DFT results

compound; space group; method; remark; mixing energy relative to InP and InN in the F-43m structure [meV atom⁻¹]
In4P3N; P-43m; WC; doubtful: it includes the strain energy of another functional's geometry; 95.10
In2PN; P-4m2; PET-OMat-S (machine-learned potential); -; 132.3